Computed values

Crystal, Symmetry, Functional, Powder d_eff [pm/V], Largest nonlinear optical coefficient d with fundamental and second harmonic polarised in the same direction [pm/V], Miller δ [pm/V]
GaAl2(PO4)3, "C2, monoclinic", r²SCAN, 0.41, 0.64, 0.145